At the r2SCAN+rVV10 level, In2SeS (space group P-6m2) shows a volume of 28 Å³ per atom. At the PBE+U level, monoclinic NaCrMo2O8 (space group C2/c, No. 15) shows a volume of 12 Å³ per atom.